Simulation summary

Task: estimate the LDA result for gamma-titanium aluminide (-0.8% [110] uniaxial strain).
Answer: average DOS within approximately ±0.2 eV of the Fermi level 0.912 states/eV per atom, Fermi velocity averaged over the Fermi surface 3.678 10⁵ m/s, isotropically averaged Drude plasma energy 5.020 eV, directionally averaged resistivity–mean free path product 8.367 10⁻¹⁶ Ω m², energy difference ΔE with respect to the unstrained lattice 0.279 meV atom⁻¹ and σ (uniaxial, tension positive) -0.753 GPa